Simulation summary

Formula & Space group & Theory & Heat of formation [eV per atom] \\
\hline
monoclinic Al$_{2}$Si & #11 & r2SCAN meta-GGA & 0.04 \\
triclinic (C$_{2}$H$_{5}$ON)(As$_{4}$O$_{6}$) & #2 & HSE06+D3 & -0.83 \\